Computed values

Cd3ZnTe3Se (space group Amm2) by DFT-r2SCAN => crystallographic density Dx 5.626 g/cm³, mean nearest-neighbour distance 2.660 Å, length of lattice vector a 4.477 Å, unit-cell parameter b 8.975 Å, lattice parameter c 12.70 Å, average distance from Te to its 4 nearest neighbors 2.772 Å